Computed values

Crystal, Space group, System, Theory, Remark, Axial ⁹¹Zr hyperfine coupling b (A∥ = a + 2b) [MHz]
monoclinic ZrO2, P21/c, "Nb on Zr's site next to a vacancy of O, charge -2, spin 1/2, on the O site with 4 Zr at a mean 2.21 Å, about C1 symmetry, nucleus: Zr with 6 O at 2.08 to 2.26 Å, 3.2 Å from the atom with the most spin", HSE06, hardly checked against measurements for such a metal; the isotropic part lacks core polarization, 1.70